First-principles data

Calculations on a vacuum-separated Hf$_{0.5}$Zr$_{0.5}$O$_2$ (001) slab containing 3 cation planes and constructed from the non-centrosymmetric orthorhombic structure (space group Pca2_1) (polar axis c, Hf and Zr in alternate planes, bare) with LDA on r2SCAN+rVV10 geometries (remark: not checked against measurements; includes the effect of the field from its faces' net charge; it may have no barrier to the lower form; only metastable) yield an excess energy per surface area (mean of both faces, relative to the crystal) of 2.424 J/m² and an energy relative to the bulk monoclinic (P21/c) phase of 1377.7 meV per cation. With LDA on r2SCAN+rVV10 geometries, we obtain for a free-standing (111) film of 5 cation layers cut from polar orthorhombic (Pca21) HfO2 (polar axis c, with 4 × (O replaced by NH) on each face per 45 Å² cell) (remark: not checked against measurements; includes the effect of the field from its faces' net charge) an excess energy per surface area (mean of both faces, relative to the crystal and free NH3 and H2O at 0 K) of 3.133 J/m², an energy relative to the bulk monoclinic (P21/c) phase and free NH3 and H2O at 0 K of 927.0 meV per cation and an energy change from the bare film (per O replaced by NH, taking up NH3 and giving off H2O, negative if favorable) of 1.026 eV. With PBEsol on r2SCAN+rVV10 geometries, we obtain for a vacuum-separated ZrO$_2$ (001) slab containing 3 cation planes and constructed from the non-centrosymmetric orthorhombic structure (space group Pca2_1) (polar axis c, bare, faces named by its polarization as cut) (remark: not checked against measurements; the film left that phase as it relaxed, and what it became depends on the search) an excess energy per surface area (mean of both faces, relative to the crystal) of 1.368 J/m², an energy relative to the bulk monoclinic (P21/c) phase of 812.1 meV per cation and a vacuum level at the polarization's positive face minus that at its negative face of -0.02 eV.